Calculated properties

formula, symmetry, system, functional, result
Ti6C5S, C2/m, at 6 GPa, DFT (PBEsol), N(E) within ~0.4 eV of EF 0.294 states/eV per atom
ZnRhSi2, #129, -, HSE06 hybrid DFT, calculated bandgap energy 0.00 eV